Simulation summary

r2SCAN predicts that Ag₂GeTeS₂ (No. 9) has a bulk modulus of 49 GPa. r2SCAN predicts that Fe₃Pt₄Al (No. 123) has a bulk modulus of 214 GPa.